Task: estimate the PET-OMat-S (machine-learned potential) result for RhPd₃Zn₄ (space group P4/mmm).
Answer: lowest optical phonon at the zone centre (negative if imaginary) 75.81 cm⁻¹